Simulation summary

Task: estimate the PBEsol result for Cu solutes at the symmetric Σ11 (113)[1-10] tilt boundary in fcc Al (GB solute coverage = 1.08 atoms nm⁻²) (remark: the same calculation in r2SCAN missed its lab check).
Answer: most negative segregation energy among the sites, from the most stable site in bulk Al (negative = attractive) -0.06 eV